- Bi3La7N2 (space group I4/mmm): r2SCAN density of states within about 0.4 eV of the Fermi level 0.758 states/eV per atom
- TlPrTe2 (space group R-3m), (11-20) facet, 4.5-Å-thick slab: PBEsol largest spin moment on one atom 2.081 μB